First-principles data

| Compound | Symmetry | Case | Theory | Remark | Result | measured |
|---|---|---|---|---|---|---|
| HfS2 | R-3m | 2D sheet, 1 layer | HSE06+D3 | - | CBM effective mass 0.42 m0 | - |
| Ta2CN (11-20) | P-6m2 | 4.5 Å film | BEEF-vdW | doubtful | mean density of states in a window of roughly ±0.2 eV centred on EF 0.721 states/eV per atom | - |
| Pd4Pt4In | I4/mmm | - | HSE06 hybrid DFT | - | volume 15 Å^3/atom | - |
| AlCuPtTi (110) | F-43m | 4.3 Å film | optB88-vdW | doubtful: it includes the strain energy of another functional's geometry | surface energy 1.8 J m-2 | - |
| CsYbI3 | Pnma | (001) surface, 4.2 Å film | HSE06 hybrid DFT | 4f levels left out | calculated energy gap 4.1 eV | - |
| Mo2Se3Te | P2/m | sheet, 2 layers | HSE06+D3 | - | mean distance to the closest neighbouring atom 2.538 Å; thickness between the outermost atoms 10.25 Å; average interlayer spacing 6.594 Å | - |
| Nb3TiC2P2 (11-20) | P3m1 | 4.9 Å film | r2SCAN meta-GGA | - | surface energy 2.5 J m-2 | - |
| TaMgGe | - | slab model of the (001) surface, about 14 Å thick (on the ordered crystal's own axes), with Al for the outermost Mg | HISS | - | calculated energy gap 0.0 eV | - |
| InAu2Pr (110) | Fm-3m | 5.0 Å film | DFT (PBEsol) | - | surface energy 0.9 J m-2 | - |
| AgY2Se | Cmcm | - | DFT (PBEsol) | - | ΔHf -1.1 eV atom⁻¹ | - |
| SnSi5C2 | Pmm2 | - | r2SCAN meta-GGA | - | ΔHf 0.6 eV atom⁻¹ | - |
| Al6Cr5 | Immm | - | r2SCAN meta-GGA | not the ground state | mean density of states in a window of roughly ±0.4 eV centred on EF 0.412 states/eV per atom; spin polarization around the Fermi energy -10.77 %; largest local magnetic moment (spin contribution) 3.125 μB | - |
| ZnCo2Sc3 (101) | P4/mmm | 8.9 Å film | DFT (PBEsol) | - | WF 3.6 eV | - |
| SnNiSb | Pmn21 | - | DFT (PBEsol) | without LO-TO splitting | top zone-centre optical mode 245 1/cm | - |
| TiZrTe4 | P2/m | point defect Mo_Zr, 1 in 4 | r2SCAN+SOC | - | mean density of states in a window of roughly ±0.4 eV centred on EF 0.358 states/eV per atom; total magnetization of the cell 2.792 μB; largest local magnetic moment (spin contribution) 2.042 μB; maximum on-site orbital magnetic moment (absolute value) 0.019 μB | - |
| AuMgSr2 | - | slab model of the (110) surface, about 8 Å thick (on the ordered crystal's own axes) | v2-sregTM | doubtful | mean density of states in a window of roughly ±0.2 eV centred on EF 0.945 states/eV per atom | - |
| Al2Ta3C | P4132 | - | r2SCAN meta-GGA | - | calculated energy gap 0.0 eV | - |
| Si3Ge2Sn (100) | I-4m2 | 8.0 Å film, hydrogen-capped | MS-B86bl | - | CBM depth below vacuum 3.3 eV | - |
| CdO | Fm-3m | (001) surface, 16.5 Å film | DFT (PBEsol) | doubtful | WF 5.0 eV | - |
| AuNb4SiC2 | P-6m2 | point defect Va_C^×, 32-atom cell, from the pure elements | r2SCAN-L | doubtful: it includes the strain energy of another functional's geometry | ΔEf 2.4 eV | - |
| Co3MnSe4 | P-43m | - | HSE12s | - | largest local magnetic moment (spin contribution) 3.759 μB | - |
| In7Pd2Ca | I4/mmm | - | r2SCAN meta-GGA | - | volume 23 Å^3/atom | - |
| Bi2Ca2RbCs | P4mm | point defect Va_Ca^×, 24-atom cell, from the pure elements | HSE06 hybrid DFT | doubtful: it includes the strain energy of another functional's geometry | ΔEf 3.6 eV | - |
| Zr2Si | I4/mcm | point defect In_Si, 1 in 8 | DFT-LDA | - | energy of substitution 2.2 eV | - |
| BiSbSi2O7 | C2 | - | TPSS | - | ΔHf -2.1 eV atom⁻¹ | - |
| CuAs2Se | P3m1 | - | DFT-LDA | without LO-TO splitting | top zone-centre optical mode 288 1/cm | - |
| Pt3Si | Pnma | - | PET-OMAD-S (machine-learned potential) | - | ΔHf -0.5 eV atom⁻¹ | Pt3Si (phase not stated): formation enthalpy = -211 kJ/mol (298 K) |
| Ga2CuAu4Sr | R-3m | - | DFT (PBEsol) | - | mean density of states in a window of roughly ±0.4 eV centred on EF 0.345 states/eV per atom | - |
| CaOF | C2/m | - | SevenNet-0 (machine-learned potential) | - | GH 34.81 GPa; Hill Young's modulus EH 89.16 GPa; νH 0.281 | - |
| Mn3Li2Te4 | Cm | - | rev-vdW-DF2 | - | calculated energy gap 0.0 eV | - |
| Cu2Si | P-62m | point defect Va_Si^× (site 2 of 2), 27-atom cell, Si-rich | DFT (PBEsol) | - | ΔEf -0.1 eV | - |
| ilmenite SnZnO3 | - | point defect Ru_Zn, 1 in 8 | r2SCAN meta-GGA | - | lattice parameter a 5.311 Å; unit cell dimension c 14.05 Å; ⟨d⟩ from the doped site to its 6 NNs 2.139 Å; relative change in mean atomic volume 0.368 % | - |